First-principles data

Ba$_{2}$CuZnGa$_{2}$ (P$\bar{6}$m2) was studied in PET-OMAD-S (machine-learned potential), where its lowest optical phonon at the zone centre (negative if imaginary) equals 50.14 cm⁻¹.